First-principles data

At the DFT-LDA level, 2H-WSe2 in P63/mmc (+3.6% shear strain between [11-20] and [1-100]) shows a strain-induced change in total energy of 6.742 meV per atom and a stress in shear of 3.068 GPa.
At the vdW-DF-cx level, hexagonal lanthanum oxide in P-3m1 (ε_[1-100] = -1%, uniaxial) shows a strain-induced change in total energy of 0.568 meV per atom and an applied uniaxial stress (σ > 0 for tension) of -1.108 GPa.
According to Tersoff (force field), wurtzite beryllium oxide (under uniaxial strain of +2% in the [11-20] direction, other dimensions fixed) has a strain-induced change in total energy of 4.209 meV per atom and an applied uniaxial stress (σ > 0 for tension) of 9.009 GPa.
At the PET-OMat-S (machine-learned potential) level, dicalcium germanide in Fm-3m (biaxially strained by +1.5% in the (001) plane, cell otherwise fixed) shows a strain-induced change in total energy of 3.643 meV per atom and a mean in-plane stress (negative in compression) of 1.219 GPa.
At the SevenNet-0 (machine-learned potential) level, CdAlSiN3 in P21 (biaxially strained by +3% in the (100) plane, cell otherwise fixed) shows a strain-induced change in total energy of 26.27 meV per atom and a mean in-plane stress (negative in compression) of 11.35 GPa.
According to optB88-vdW, half-Heusler HfPtGe (under uniaxial strain of +3.6% in the [001] direction, other dimensions fixed) has a strain-induced change in total energy of 15.40 meV per atom and an applied uniaxial stress (σ > 0 for tension) of 6.723 GPa.
At the DFT (PBEsol) level, ordered Cd0.8Hg0.2Se0.2Te0.8 in I-4 (ε_[110] = -2.4%, uniaxial) shows a strain-induced change in total energy of 1.904 meV per atom and an applied uniaxial stress (σ > 0 for tension) of -0.753 GPa.
According to r2SCAN+SOC, Mg2Pd3Sb in P-3m1 (+2.4% biaxial strain in the (0001) plane) (remark: doubtful) has a strain-induced change in total energy of 12.22 meV per atom.
At the r2SCAN+rVV10 level, SnSb2Te4 in R-3m (-1.2% biaxial strain in the (0001) plane) shows a strain-induced change in total energy of 2.211 meV per atom and a mean in-plane stress (negative in compression) of -0.922 GPa.
At the MACE-MPA-0 (machine-learned potential) level, BaYCuS3 in Cmcm ([001], [010] shear strain component = +2.25%) shows a strain-induced change in total energy of 0.124 meV per atom and a stress in shear of 0.080 GPa.
At the r2SCAN+rVV10 level, Sc2PbTiO6 in R3 ((0001) in-plane biaxial strain of +2.4%) shows a strain-induced change in total energy of 14.29 meV per atom and a mean in-plane stress (negative in compression) of 7.627 GPa.
At the MACE-MPA-0 (machine-learned potential) level, InGa3NP2As in Pmm2 (+3% biaxial strain in the (001) plane) shows a strain-induced change in total energy of 10.72 meV per atom and a mean in-plane stress (negative in compression) of 2.829 GPa.
According to DFT (PBEsol), half-Heusler NbIrSn ((001) in-plane biaxial strain of +0.8%) has a strain-induced change in total energy of 1.877 meV per atom and a mean in-plane stress (negative in compression) of 2.210 GPa.
According to DFT (PBEsol), cristobalite-type PNO in I212121 ((010) in-plane biaxial strain of -1%) has a strain-induced change in total energy of 1.755 meV per atom and a mean in-plane stress (negative in compression) of -1.809 GPa.
According to DFT-LDA, Sn3S4Se2 in C2/m (ε_[010] = -1.5%, uniaxial) has a strain-induced change in total energy of 1.885 meV per atom and an applied uniaxial stress (σ > 0 for tension) of -1.790 GPa.
According to DFT (PBEsol), ordered Ba2Si0.5Ge0.5S2Se2 in Pm (under uniaxial strain of +1.5% in the [010] direction, other dimensions fixed) has a strain-induced change in total energy of 1.227 meV per atom and an applied uniaxial stress (σ > 0 for tension) of 0.910 GPa.